Calculated properties

Within rev-vdW-DF2, trigonal BiSb5Se9 in P31m, trigonal is found to have a mixing enthalpy with respect to P-3m1 Bi2Se3 and P-3m1 Sb2Se3 of -0.083 meV per atom.